DFT results

Calculations on Fe(CO)5 adsorbed on hydroxylated α-Al2O3(0001), with 15.3 bridging OH per nm² (coverage 0.73 per nm², intact) with r²SCAN+rVV10 yield a shortest O-H···O hydrogen bond length, from surface H to acceptor O of 2.23 Å.

With r²SCAN+rVV10, we obtain for SiMe3(NMe2) adsorbed on amorphous SiO2 with 4.1 OH per nm² (coverage 0.69 per nm², intact) (remark: one small patch, and a learned potential made the glass; the surface is metastable, as it has a lower form) a shortest O-H···N hydrogen bond length, from surface H to acceptor N of 1.51 Å, a largest adsorption-induced change in Si-N bond length of 0.062 Å, a largest adsorption-induced change in C-N bond length of 0.023 Å and a largest adsorption-induced change in Si-C bond length of -0.018 Å.

Calculations on SF4 adsorbed on Si(100)-(2×1), with one OH and one H on each dimer, and every OH on the same side of the row (coverage 0.85 per nm², intact) with r²SCAN+rVV10 (remark: at best metastable, as a reacted form is lower in r2SCAN+rVV10) yield a shortest O-H···F hydrogen bond length, from surface H to acceptor F of 1.83 Å and a largest adsorption-induced change in S-F bond length of 0.094 Å.

Calculations on Zr(NMe2)4 adsorbed on β-Si3N4(0001) with 6.0 NH2 and 6.0 NH per nm² (coverage 0.67 per nm², intact) with r²SCAN+rVV10 yield a shortest N-H···N hydrogen bond length, from surface H to acceptor N of 2.29 Å and a largest adsorption-induced change in Zr-N bond length of 0.016 Å.